Computed values

Task: estimate the PBE+U result for Ag2Gd3As3 (space group P63/mmc).
Answer: V/N 23.2 Å^3/atom

Q: What does optB88-vdW give for GaScYN3 (space group Imm2)?
A: The formation energy per atom is -1.34 eV/atom.

Task: estimate the DFT-PBEsol result for MgZn2-type Ni3W2Si.
Answer: near-Fermi-level density of states (DOS, window half-width ≈ 0.4 eV) 0.942 states/eV per atom

Q: What does PET-OMat-S (machine-learned potential) give for NbTa2MnO8 (space group Imm2) (remark: not the ground state)?
A: The V/N is 12.2 Å^3/atom.